Simulation summary

Compound & Symmetry & Method & Result \\
\hline
BaPbZr₂O₆ & Pmc2₁, No. 26 & DFT-r2SCAN & density 6.99 g/cm³; energy above competing phases 23 meV/atom; cohesive energy 6.48 eV/atom \\
LiV₃Te₄ & P6₃/mmc, No. 194 & r2SCAN+rVV10 & density 6.20 g/cm³; energy above competing phases 10 meV/atom; cohesive energy 4.01 eV/atom; states at Fermi level 0.39 per eV per atom \\
Ti₂SiS₅ & P-1, No. 2 & r2SCAN+rVV10 & density 3.20 g/cm³; energy above competing phases 90 meV/atom; cohesive energy 4.99 eV/atom; states at Fermi level 0.20 per eV per atom \\
Ba₃CS & C2/m, No. 12 & DFT-r2SCAN & density 3.71 g/cm³; energy above competing phases 72 meV/atom; cohesive energy 4.28 eV/atom; states at Fermi level 0.66 per eV per atom \\
RbSr2AsI2 & C2/m & DFT-r2SCAN & density 3.46 g/cm³; energy above competing phases 229 meV/atom; cohesive energy 3.10 eV/atom \\
AgTaSb₂Te₆ & P1, No. 1 & r2SCAN+rVV10 & density 7.23 g/cm³; energy above competing phases 68 meV/atom; cohesive energy 3.35 eV/atom; states at Fermi level 0.29 per eV per atom \\
Mn6PtSi & P-6m2 & DFT-r2SCAN & density 8.01 g/cm³; energy above competing phases 90 meV/atom; cohesive energy 4.01 eV/atom; states at Fermi level 0.57 per eV per atom \\
LuZrFe₈B₂ & P6/mmm, No. 191 & DFT-r2SCAN & density 8.12 g/cm³; energy above competing phases 107 meV/atom; cohesive energy 5.17 eV/atom; states at Fermi level 0.48 per eV per atom \\
W₂SiO₆ & P-3m1, No. 164 & DFT-r2SCAN & density 6.97 g/cm³; energy above competing phases 79 meV/atom; cohesive energy 6.51 eV/atom \\
WSi₃ & Fddd, No. 70 & DFT-r2SCAN & density 7.58 g/cm³; energy above competing phases 88 meV/atom; cohesive energy 5.64 eV/atom \\
YMnO₂(BO₃) & P3c1, No. 158 & r2SCAN+U & density 4.47 g/cm³; energy above competing phases 57 meV/atom \\
Li₃Fe(O₂)₃ & P6₃22, No. 182 & r2SCAN+U & density 2.96 g/cm³; energy above competing phases 299 meV/atom \\